Calculated properties

## GaB$_2$P$_3$ (space group P2$_1$), $\mathrm{Sn_{Ga}}$ center, 1 of 4 replaced
GGA-PBE results
length of lattice vector a: 3.389 angstrom
lattice parameter b: 5.639 angstrom
c-axis lattice parameter: 9.345 angstrom
average nearest-neighbor distance at the 4-coordinate dopant site: 2.478 angstrom
relative change in mean atomic volume: 2.160 %

## LiRhF$_6$ (space group R$\bar{3}$), $\mathrm{Mo_{Rh}}$ center, 1 of 4 replaced
GGA-PBE results
length of lattice vector a: 5.222 angstrom
c-axis lattice parameter: 13.62 angstrom
average nearest-neighbor distance at the 6-coordinate dopant site: 1.851 angstrom
relative change in mean atomic volume: 1.135 %

## MnP-type nickel monosilicide (space group Pnma), $\mathrm{As_{Si}}$ center, 1 of 16 replaced
GGA-PBE results
length of lattice vector a: 5.174 angstrom
lattice parameter b: 3.394 angstrom
c-axis lattice parameter: 5.624 angstrom
average nearest-neighbor distance at the 8-coordinate dopant site: 2.486 angstrom
relative change in mean atomic volume: 1.065 %

## ilmenite-type ZnSnO3 (space group R-3)
GGA-PBE results
length of lattice vector a: 5.379 angstrom
c-axis lattice parameter: 14.29 angstrom
experimental value: a = 5.284, c = 14.091 Å (ilmenite, powder X-ray diffraction)